Computed values

formula, case, functional, remark, Br character at the bottom of the conduction band [%], minority-spin CBM minus majority-spin CBM [eV]
2H-WS2 (P63/mmc) substitutionally doped with bromine to 5.7×10²⁰ cm⁻³ (1.56% of the sulfur sites), "neutral dopants periodically arranged in the layered bulk, cell fixed to the undoped r2SCAN+rVV10 one, spin-orbit interaction omitted", r2SCAN on r2SCAN+rVV10 geometries, not checked against measurements, 2.9, 0.011